{"compound": "oxygen interstitial (O_i) in a-In-Ga-Zn-O with In:Ga:Zn = 3:1:2", "system": "at a site where it rests at charge 0 as a peroxide ion, with O bonded to Ga at 1.86 Å, In at 2.27 Å, and O bonded to Zn at 2.02 Å, In at 2.32 Å, Fermi level at the conduction band minimum, against ½O2", "method": "DFT-r2SCAN", "remark": "a learned potential made the glass; not checked against measurements, and a related check on crystals missed; one site in one model", "ΔEf (charge -2) [eV]": -0.39}
{"compound": "CHOH adsorbed on the Mo(110) surface precovered with 4.5 × 10^14 N(CH3)2/cm²", "system": "cell cross-section 1.12 nm^2", "method": "r2SCAN+rVV10//rev-vdW-DF2", "remark": "the same calculation in rev-vdW-DF2 missed its lab check on clean surfaces", "formation energy relative to CH4(g), H2O(g) and H2(g) [eV]": 1.30}
{"compound": "SiH adsorbed on Si-terminated Mo3Si(110) precovered with 4.4 Cl per nm²", "system": "cell cross-section 1.35 nm^2", "method": "r2SCAN+rVV10//rev-vdW-DF2", "remark": "the same calculation in rev-vdW-DF2 missed its lab check on clean surfaces", "reaction energy of formation from gaseous SiH4 and gaseous H2 [eV]": -0.92}
{"compound": "cyclo[C(O)CCH2CHCCCH2CH2] adsorbed on Ir(100)", "method": "rev-vdW-DF2", "remark": "this method missed its lab check", "formation energy relative to H2O(g), CH4(g) and H2(g) [eV]": 6.57}
{"compound": "Al(CH3)I on η2-CuAl(001), Al/Cu termination, axes chosen so that b < c < a", "method": "optB88-vdW//rev-vdW-DF2", "remark": "the same calculation in rev-vdW-DF2 missed its lab check", "E_f (vs. Al(s), CH4(g), HI(g), H2(g)) [eV]": -1.78}
{"compound": "CH3O(ads) on Rh(211) precovered with cyclopentadienyl (Cp) groups at 1.7 per nm²", "system": "cell cross-section 1.78 nm^2", "method": "RPBE//rev-vdW-DF2", "remark": "the same calculation in rev-vdW-DF2 missed its lab check on clean surfaces; the search may have missed a lower arrangement of the layer", "formation energy relative to CH4(g), H2O(g) and H2(g) [eV]": 1.22}
{"compound": "CHCHC adsorbed on Al-terminated D023-ZrAl3(110)", "method": "r2SCAN+rVV10//rev-vdW-DF2", "remark": "the same calculation in rev-vdW-DF2 missed its lab check", "reaction energy of formation from gaseous CH4 and gaseous H2 [eV]": 4.03}
{"compound": "a Ge vacancy near the interface of SiO2 on Ge(001)", "system": "3.4 Å into the Ge from interface 1, at a site bonded to 4 Ge, Fermi level at the VBM of Ge, against Ge", "method": "DFT-HSE06", "remark": "one site in one model; a nearby site is lower; a lower state of another sort isn't counted; not converged with the cell's size; not checked against measurements", "ΔEf, charge state 0 [eV]": 3.24}
{"compound": "interstitial H near the interface of Al2SiO5 on GaN(0001)", "system": "3.3 Å into the amorphous Al2SiO5 from interface 2, the N face, (000-1), of GaN against Al2SiO5, bonded to 1 O at charge +1, bonded to 2 Al at charge -1, Fermi level at the VBM of GaN, against H2 molecules", "method": "DFT-HSE06", "remark": "one site in one model; not checked against measurements", "ΔEf, charge state +1 [eV]": -2.64, "ΔEf, charge state 0 [eV]": 2.47}
{"compound": "interstitially incorporated C close to where the SiO2 film meets the 4H-SiC(11-20) substrate", "system": "2.5 Å into the amorphous SiO2 from interface 2, bonded to 2 O + 1 Si at charge +2, bonded to 2 O + 1 Si at charge -2, Fermi level at the VBM of 4H-SiC, against graphite", "method": "DFT-r2SCAN", "remark": "one site in one model; includes a wider rearrangement of the stack; its rebonding leaves an atom further out short of a bond; not checked against measurements", "ΔEf, charge state -1 [eV]": 5.34, "ΔEf, charge state -2 [eV]": 8.09}
{"compound": "CH3C(CH2)N adsorbed on Si-terminated CoSi2(111) with 16.1 × 10¹⁴ atoms/cm² of predeposited Si", "system": "cell cross-section 1.12 nm^2", "method": "rev-vdW-DF2", "remark": "this method missed its lab check on clean surfaces", "formation energy relative to CH4(g), NH3(g) and H2(g) [eV]": 2.55, "ΔΔE_ads vs. clean surface (positive = weaker binding) [eV]": 0.40}
{"compound": "near-interface O interstitial in SiO2/Si(110)", "system": "9.3 Å into the Si from interface 1, bonded to 2 Si at charge 0, Fermi level at the VBM of Si, against O2 molecules", "method": "DFT-HSE06", "remark": "one site in one model; not checked against measurements", "ΔEf, charge state 0 [eV]": -2.58}
{"compound": "oxygen interstitial close to the amorphous HfO2/amorphous In2O3 interface", "system": "1.0 Å into the amorphous In2O3 from interface 1, bonded to 1 Hf + 2 In at charge +2, bonded to 2 Hf + 2 In at charge -2, Fermi level at the VBM of amorphous In2O3, against O2 molecules", "method": "DFT-r2SCAN", "remark": "one site in one model; the defect moves or rebonds away from this site; not converged with the cell's size; not checked against measurements", "ΔEf, charge state 0 [eV]": 0.80}
{"compound": "SiH3SiHSiH3 adsorbate on tetragonal MoSi2(112) (Si termination) precovered with N(CH3)2 at 4.0 nm⁻²", "system": "cell cross-section 1.24 nm^2", "method": "rev-vdW-DF2", "remark": "this method missed its lab check on clean surfaces", "reaction energy of formation from gaseous SiH4 and gaseous H2 [eV]": -0.01, "ΔΔE_ads vs. clean surface (positive = weaker binding) [eV]": 1.07}
{"compound": "Al(CH3)3Cl adsorbed on Ni(111)", "method": "RPBE//rev-vdW-DF2", "remark": "the same calculation in rev-vdW-DF2 missed its lab check; a bond is so stretched that an adsorbate may be little more than its pieces", "E_f (vs. Al(s), CH4(g), HCl(g), H2(g)) [eV]": 1.28}
{"compound": "an O vacancy in amorphous In-Ga-Zn oxide (In:Ga:Zn = 1:2:1)", "system": "mean over 5 sites with 1 In + 1 Ga + 1 Zn around the O site, Fermi level at the conduction band minimum, against ½O2", "method": "DFT-HSE06", "remark": "a learned potential made the glass; not checked against measurements", "ΔEf (charge +2) [eV]": 4.15}